orthorhombic La2Ni2ON3 (Fmmm, orthorhombic) by DFT (PBEsol) (remark: doubtful: the cell and its end members may not have kept one structure) → formation energy referenced to the P4/mmm phases of LaNiO2 and LaNiN2 -29.55 meV per atom
orthorhombic La2Ni2O3N (Fmmm, orthorhombic) by r2SCAN+rVV10 (remark: doubtful: the cell and its end members may not have kept one structure) → formation energy referenced to the P4/mmm phases of LaNiO2 and LaNiN2 -41.38 meV per atom